formula  space group  case  theory  result
CdPdSn2O6  Cmmm  (021) surface  r2SCAN+rVV10  surface energy per unit area 1.34 J m⁻²
magnesium zinc beryllium telluride (MgZn₂Be₃Te₆)  I4̄2d  -  r2SCAN+rVV10  average volume per atom 25.9 Å³/atom
Ti-Zn-Ga compound TiZnGa₂  P4/mmm  -  r²SCAN  average volume per atom 14.9 Å³/atom
La2Zr2O7  Fd-3m  ion: Cu, by: interstitial, directions: 1  r2SCAN (on a learned potential's structures, which DFT didn't relax again where its forces were small, with any size correction from that potential's own relaxations)  diffusion barrier of interstitial copper along the most favourable path 1.17 eV